When Al4Au4Sr (No. 87) is calculated with r2SCAN meta-GGA, the interband imaginary permittivity ε″ at 0.5 eV is 24, the interband imaginary permittivity ε″ at 0.75 eV is 21, the interband imaginary permittivity ε″ at 1 eV is 26, the interband imaginary permittivity ε″ at 1.25 eV is 25, the interband imaginary permittivity ε″ at 1.5 eV is 26 and the interband imaginary permittivity ε″ at 2 eV is 30. We ran r2SCAN meta-GGA on BeNbSi (No. 62) and found that its interband imaginary permittivity ε″ at 0.5 eV is 49, its interband imaginary permittivity ε″ at 0.75 eV is 41, its interband imaginary permittivity ε″ at 1 eV is 45, its interband imaginary permittivity ε″ at 1.25 eV is 33, its interband imaginary permittivity ε″ at 1.5 eV is 26 and its interband imaginary permittivity ε″ at 2 eV is 20. We ran r2SCAN+rVV10 on Ir3La8Te4S (No. 166) and found that its interband imaginary permittivity ε″ at 3 eV is 14 and its interband imaginary permittivity ε″ at 5 eV is 9.4. We ran r2SCAN meta-GGA on ordered Hf0.25Zr0.75Si (No. 6) and found that its interband imaginary permittivity ε″ at 3 eV is 15 and its interband imaginary permittivity ε″ at 5 eV is 11. When Cu2PtMg6 (No. 71) is calculated with r2SCAN meta-GGA, the interband imaginary permittivity ε″ at 0.5 eV is 133, the interband imaginary permittivity ε″ at 0.75 eV is 95, the interband imaginary permittivity ε″ at 1 eV is 54, the interband imaginary permittivity ε″ at 1.25 eV is 34, the interband imaginary permittivity ε″ at 1.5 eV is 23 and the interband imaginary permittivity ε″ at 2 eV is 13. When Al3C (No. 166) is calculated with r2SCAN meta-GGA, the interband imaginary permittivity ε″ at 3 eV is 20 and the interband imaginary permittivity ε″ at 5 eV is 5.5. When SnIn2 (No. 139) is calculated with r2SCAN meta-GGA, the interband imaginary permittivity ε″ at 0.5 eV is 111, the interband imaginary permittivity ε″ at 0.75 eV is 92, the interband imaginary permittivity ε″ at 1 eV is 76, the interband imaginary permittivity ε″ at 1.25 eV is 63, the interband imaginary permittivity ε″ at 1.5 eV is 37 and the interband imaginary permittivity ε″ at 2 eV is 17. We ran r2SCAN meta-GGA on RhRuTe4 (P21/c) and found that its interband imaginary permittivity ε″ at 3 eV is 20 and its interband imaginary permittivity ε″ at 5 eV is 8.0. When GeSe2F5 (No. 12) is calculated with r2SCAN+rVV10, the interband imaginary permittivity ε″ at 0.5 eV is 0.00, the interband imaginary permittivity ε″ at 0.75 eV is 0.00, the interband imaginary permittivity ε″ at 1 eV is 0.00, the interband imaginary permittivity ε″ at 1.25 eV is 0.00, the interband imaginary permittivity ε″ at 1.5 eV is 0.00 and the interband imaginary permittivity ε″ at 2 eV is 0.54. When GaCuTa4C2 (No. 187) is calculated with r2SCAN meta-GGA, the interband imaginary permittivity ε″ at 3 eV is 17 and the interband imaginary permittivity ε″ at 5 eV is 9.1. When GaCo2Sr (No. 194) is calculated with r2SCAN meta-GGA, the interband imaginary permittivity ε″ at 0.5 eV is 3.8, the interband imaginary permittivity ε″ at 0.75 eV is 7.4, the interband imaginary permittivity ε″ at 1 eV is 13, the interband imaginary permittivity ε″ at 1.25 eV is 21, the interband imaginary permittivity ε″ at 1.5 eV is 22 and the interband imaginary permittivity ε″ at 2 eV is 10. We ran r2SCAN meta-GGA on ZnPd3Mg2 (No. 65) and found that its interband imaginary permittivity ε″ at 3 eV is 7.3 and its interband imaginary permittivity ε″ at 5 eV is 5.2. We ran r2SCAN meta-GGA on BiSc4AsTe2 (No. 10) and found that its interband imaginary permittivity ε″ at 3 eV is 11 and its interband imaginary permittivity ε″ at 5 eV is 8.7. We ran r2SCAN meta-GGA on SnRh5Ti2 (No. 55) and found that its interband imaginary permittivity ε″ at 0.5 eV is 31, its interband imaginary permittivity ε″ at 0.75 eV is 27, its interband imaginary permittivity ε″ at 1 eV is 35, its interband imaginary permittivity ε″ at 1.25 eV is 32, its interband imaginary permittivity ε″ at 1.5 eV is 32 and its interband imaginary permittivity ε″ at 2 eV is 39. We ran r2SCAN meta-GGA on Ga2MnTa3C2 (No. 156) and found that its interband imaginary permittivity ε″ at 0.5 eV is 42, its interband imaginary permittivity ε″ at 0.75 eV is 36, its interband imaginary permittivity ε″ at 1 eV is 32, its interband imaginary permittivity ε″ at 1.25 eV is 27, its interband imaginary permittivity ε″ at 1.5 eV is 23 and its interband imaginary permittivity ε″ at 2 eV is 20. When La4Cu3O4S4 (I-42m) is calculated with r2SCAN meta-GGA, the interband imaginary permittivity ε″ at 3 eV is 0.63 and the interband imaginary permittivity ε″ at 5 eV is 3.3. When ordered Ba0.25Ca0.75Zn (No. 123) is calculated with r2SCAN meta-GGA, the interband imaginary permittivity ε″ at 0.5 eV is 91, the interband imaginary permittivity ε″ at 0.75 eV is 39, the interband imaginary permittivity ε″ at 1 eV is 20, the interband imaginary permittivity ε″ at 1.25 eV is 12, the interband imaginary permittivity ε″ at 1.5 eV is 10 and the interband imaginary permittivity ε″ at 2 eV is 13. When ScIrIn5 (P4/mmm) is calculated with r2SCAN meta-GGA, the interband imaginary permittivity ε″ at 0.5 eV is 37, the interband imaginary permittivity ε″ at 0.75 eV is 38, the interband imaginary permittivity ε″ at 1 eV is 33, the interband imaginary permittivity ε″ at 1.25 eV is 26, the interband imaginary permittivity ε″ at 1.5 eV is 25 and the interband imaginary permittivity ε″ at 2 eV is 24. We ran r2SCAN meta-GGA on Al5InCa5 (No. 187) and found that its interband imaginary permittivity ε″ at 0.5 eV is 65, its interband imaginary permittivity ε″ at 0.75 eV is 44, its interband imaginary permittivity ε″ at 1 eV is 37, its interband imaginary permittivity ε″ at 1.25 eV is 27, its interband imaginary permittivity ε″ at 1.5 eV is 22 and its interband imaginary permittivity ε″ at 2 eV is 17. We ran r2SCAN meta-GGA on Al3Zn3Zr2 (No. 47) and found that its interband imaginary permittivity ε″ at 0.5 eV is 13, its interband imaginary permittivity ε″ at 0.75 eV is 11, its interband imaginary permittivity ε″ at 1 eV is 12, its interband imaginary permittivity ε″ at 1.25 eV is 14, its interband imaginary permittivity ε″ at 1.5 eV is 15 and its interband imaginary permittivity ε″ at 2 eV is 18. When Zn2AgLa3 (No. 123) is calculated with r2SCAN meta-GGA, the interband imaginary permittivity ε″ at 0.5 eV is 62, the interband imaginary permittivity ε″ at 0.75 eV is 47, the interband imaginary permittivity ε″ at 1 eV is 32, the interband imaginary permittivity ε″ at 1.25 eV is 30, the interband imaginary permittivity ε″ at 1.5 eV is 27 and the interband imaginary permittivity ε″ at 2 eV is 17. We ran r2SCAN meta-GGA on SrRu2AsP (I4mm) and found that its interband imaginary permittivity ε″ at 0.5 eV is 13, its interband imaginary permittivity ε″ at 0.75 eV is 11, its interband imaginary permittivity ε″ at 1 eV is 12, its interband imaginary permittivity ε″ at 1.25 eV is 11, its interband imaginary permittivity ε″ at 1.5 eV is 19 and its interband imaginary permittivity ε″ at 2 eV is 13. We ran r2SCAN meta-GGA on Pd4Ca3Si2 (No. 12) and found that its interband imaginary permittivity ε″ at 3 eV is 7.3 and its interband imaginary permittivity ε″ at 5 eV is 5.3. We ran r2SCAN meta-GGA on Ag4GeP10 (R3m) and found that its interband imaginary permittivity ε″ at 0.5 eV is 0.69, its interband imaginary permittivity ε″ at 0.75 eV is 0.72, its interband imaginary permittivity ε″ at 1 eV is 2.0, its interband imaginary permittivity ε″ at 1.25 eV is 3.8, its interband imaginary permittivity ε″ at 1.5 eV is 8.2 and its interband imaginary permittivity ε″ at 2 eV is 7.4.